{"compound": "the gas-phase oxidative addition Ir(acac) + SiH2Cl2 → Ir(SiH2Cl)(acac)Cl", "system": "acac: acetylacetonate", "method": "ωB97X-D3(BJ)", "remark": "a species has a lower, rearranged form; an atom bridges the metal and another atom in the product", "vibrational zero-point term in Δ_rH [kJ/mol]": 2.3}
{"compound": "diamond-cubic Ge", "space_group": "Fd-3m", "system": "Pt on Ge's site, at the measured lattice, charge -1, spin 1/2, about Cs symmetry, nucleus: Ge with 4 Ge at 2.45 Å, 6.2 Å from the atom with the most spin, mean of 2 alike", "method": "DD-PBE0 on HSE06 geometries", "remark": "sensitive to the k-mesh; rough, as it's sensitive to the k-mesh; the isotropic part lacks core polarization", "isotropic ⁷³Ge hyperfine constant [MHz]": -12.0, "anisotropic ⁷³Ge hyperfine coupling constant b (A∥ = a + 2b) [MHz]": -2.03}
{"compound": "BN", "space_group": "F-43m", "system": "N on B's site, charge +1, spin 1/2, about C3v symmetry, nucleus: B with 4 N at 1.55 to 1.57 Å, 2.8 Å from the atom with the most spin, mean of 3 alike", "method": "HSE06", "C_Q(¹¹B) [MHz]": -0.09, "site spin magnetisation (Voronoi-cell integration) [electrons]": 0.000}
{"compound": "amorphous In-Zn oxide (In:Zn = 1:2)", "system": "Zn atom (bonded to 5 O; 2.30 Å from the defect) at an O vacancy (charge +2; the missing O was bonded to 2 In and 2 Zn; nearest metals Zn at 2.3 Å, Zn at 2.3 Å, In at 2.7 Å, In at 3.0 Å and Zn at 3.0 Å)", "method": "r2SCAN", "remark": "such values missed their lab check; a learned potential made the glass", "⁶⁷Zn quadrupole coupling constant (C_Q) [MHz]": 20.7, "asymmetry parameter η of the electric field gradient tensor": 0.17}
{"compound": "the reaction SiH3CH3* → CH3* + SiH3* on Co/Si-terminated CoSi(100) precovered with 1.9 (Cp) per nm²", "system": "1.56 nm² cell", "method": "optB88-vdW//rev-vdW-DF2", "remark": "not checked against measurements; it may split as it lands", "Δ_rE for separately adsorbed species [eV]": 0.03}
{"compound": "SiO₂ (amorphous, surface OH: 4.1 nm⁻²)", "system": "band of the bend of OH bonded to Si (the 2nd highest in wavenumber of 3 such; one mode per cell) at the reacting site after the step O-H* + O-MoOCl3* → (O)2MoOCl2* + HCl (earlier: MoOCl4 binds at O-H and loses Cl as HCl), A_cell = 1.5 nm²", "method": "rev-vdW-DF2", "remark": "such values missed their lab check in r2SCAN+rVV10; one small patch, and a learned potential made the glass; the product may have lower forms", "harmonic vibrational wavenumber ν̃ [cm⁻¹]": 908}
{"compound": "intermediate in the aqueous cleavage of the Ge-Si bond of Ge(SiH3)2(OH)-SiH3 (a cluster model of SiGe) by F⁻ with NH4⁺", "system": "3 further explicit waters, etchant at 1 mol/L, its parts already together, direct path with no adduct; at this point: with the bond broken and a new group on the center", "method": "ωB97M-V/SMD//B3LYP-D4", "IAO charge on the central Ge atom [e]": 0.86, "q_IAO(leaving Si) [e]": -0.25, "Wiberg bond index of the newly formed Ge–F bond": 0.55}
{"compound": "homogeneous gas-phase protolytic reaction between BBrI₂ and HI producing BI₃ and HBr", "method": "ωB97X-D3(BJ)", "B–Br bond distance (reacting bond, first reactant) [Å]": 1.89, "first-reactant Mayer bond order for the B–Br bond that undergoes reaction": 1.37, "Hirshfeld charge of B in the first reactant [e]": 0.04, "reacting H-I bond distance in reactant 2 [Å]": 1.61, "Mayer bond order of the reacting H-I bond in the second reactant": 0.99}
{"compound": "fluorinated anatase TiO₂ (101) with 5.2 terminal F per nm² plus 5.2 bridging F per nm²", "system": "N atom (bonded to 2 C, and to Ti of the surface) of intact adsorbed pyridine, coverage 0.86 × 10¹⁴ cm⁻²", "method": "HSE06 ΔSCF on r2SCAN+rVV10 geometries", "remark": "its lab check passed, but had no case like this", "binding energy E_b of the nitrogen 1s level with respect to the vacuum level of the surface without adsorbates (calibrated to one measured line) [eV]": 406.22}
{"compound": "indium gallium oxide (amorphous, 2 In per 1 Ga)", "system": "O atom (bonded to 3 In and 1 Ga; 2.67 Å from the defect) at interstitial H (charge -1; as H on metal; nearest metals In at 2.0 Å, In at 2.0 Å, Ga at 3.0 Å, Ga at 3.2 Å and In at 3.5 Å)", "method": "r2SCAN", "remark": "not checked against measurements; a learned potential made the glass; usually not the lowest form at this charge; includes a lasting rearrangement of the glass; without the cell's charged background, about 0.2 eV higher per unit of positive charge; with the core hole its sign may differ", "initial-state O 1s binding energy relative to the average for oxygen in the defect-free film [eV]": -0.36, "initial-state chemical shift of the O 1s XPS binding energy from the same atom's defect-free value [eV]": -0.01}
{"compound": "a shorted capacitor of polar (Pca21) Hf0.5Zr0.5O2 (001) between O-ended IrO2(100) electrodes", "system": "8 cation planes thick, ordered alloy, rutile IrO2 strained to fit the film, abrupt single-domain model, polarization counted from cubic fluorite, with 1 O removed for each outermost cation at its top interface, polarized away from the top interface, planes counted from the interface that the polarization points away from", "method": "r2SCAN+rVV10", "remark": "not checked against measurements; an electrode reconstructed", "LDOS at E_F (cation plane 7) [per eV per cation]": 0.0026, "LDOS at E_F (cation plane 8) [per eV per cation]": 0.043}
{"compound": "Nb₂N", "space_group": "P3̄1m, No. 162", "system": "Zn impurity, element-rich limits at μ_i = μ_i(pure element) or where a vacancy formation energy reaches zero, other compounds neglected", "method": "RPBE on r2SCAN geometries", "remark": "not checked against measurements", "activation energy for interstitial diffusion at equilibrium under Nb-rich conditions, referenced to the most stable site [eV]": 3.87, "activation energy for interstitial diffusion at equilibrium under N-rich conditions, referenced to the most stable site [eV]": 5.09}